Computed values

crystal & symmetry & method & bulk resistivity at room temperature [μΩ cm] \\
\hline
Ag₂HfZn & Fm3̄m & GGA-PBEsol & 29.8 \\
AgAuCa₂ & Fm3̄m & GGA-PBEsol & 10.9 \\
Y2Lu2O & P4/mmm & r²SCAN & 81.2 \\
IrMo₂ & I4/mmm & r²SCAN & 11.5 \\